First-principles data

| Formula | Symmetry | Method | HSE06 electron DOS mass [m0] |
|---|---|---|---|
| Pb₆GeO₈ | F-43m | HSE06 with spin-orbit coupling where it matters, at 300 K | 1.33 |